DFT results

formula; symmetry; functional; volume [Å³ per atom]
WSnS₂Se₂; P3m1, no. 156; rVV10; 22
Y₂STe₂; Amm2, no. 38; DFT-r2SCAN; 34